Calculated properties

Cl/Mo(110) with 3.6 Cl atoms nm⁻² adsorbed on the originally clean surface (0.84 nm^2 surface supercell) was studied in r²SCAN+rVV10 (remark: this method missed its lab check on level shifts), where its work function equals 4.54 eV and its change in surface work function compared with the surface before modification equals -0.12 eV.

A free-standing 0.49 nm diameter [0001] nanowire of Ru (P63/mmc) (6 atoms per repeat) was studied in RPBE on rescaled r²SCAN geometries (remark: this method missed its lab check on elements' work functions), where its work function equals 4.35 eV.

Within r2SCAN meta-GGA, a freestanding 1.3-nm-diameter nanowire oriented along the [100] direction of cubic Al3Sc (Pm-3m) (wire stoichiometry Al24Sc8, 32 atoms in the 1D unit cell) (remark: this method missed its lab check on elements' work functions) is found to have a work function of 3.88 eV.

I/Cu(111) with 9.1 I atoms nm⁻² adsorbed on the originally clean surface (0.66 nm^2 surface supercell) was studied in rev-vdW-DF2//r²SCAN+rVV10 (remark: a rebuilt layer, which a real surface needn't reach; r2SCAN+rVV10 missed its lab check on level shifts), where its work function equals 6.25 eV and its change in surface work function compared with the surface before modification equals 1.19 eV.

an adlayer of EtCp on Ni/Si-terminated NiSi(010) (axes b < a < c) (cell cross-section 1.73 nm^2) was studied in rev-vdW-DF2, where its work function for an areal density of 4.6 adsorbates per nm² equals 3.65 eV and its Bader net charge per adsorbed species (mean) at 4.6/nm² equals -0.78 e.

an adlayer of ScCp on Sc/Si-terminated ScSi(010) (axes c < a < b) (cell cross-section 1.6 nm^2) was studied in rev-vdW-DF2 (remark: lies above a mixture of thinner and denser layers in rev-vdW-DF2), where its work function for an areal density of 1.3 adsorbates per nm² equals 3.01 eV and its work function for an areal density of 1.9 adsorbates per nm² equals 3.01 eV.

a C6H8 (1,3-cyclohexadiene) adlayer on Rh(111) (1.01 nm² cell, chd: 1,3-cyclohexadiene) was studied in rev-vdW-DF2, where its work function for an areal density of 1.0 adsorbates per nm² equals 4.44 eV, its Bader net charge per adsorbed species (mean) at 1.0/nm² equals -0.10 e, its work function for an areal density of 2.0 adsorbates per nm² equals 4.01 eV, its Bader net charge per adsorbed species (mean) at 2.0/nm² equals -0.20 e, its work function for an areal density of 3.0 adsorbates per nm² equals 3.76 eV and its Bader net charge per adsorbed species (mean) at 3.0/nm² equals -0.26 e.

Within RPBE//r²SCAN+rVV10, Cl/Ag(111) with 6.9 Cl atoms nm⁻² adsorbed on the originally clean surface (0.86 nm^2 surface supercell) (remark: r2SCAN+rVV10 missed its lab check on level shifts) is found to have a work function of 6.21 eV and a change in surface work function compared with the surface before modification of 1.95 eV.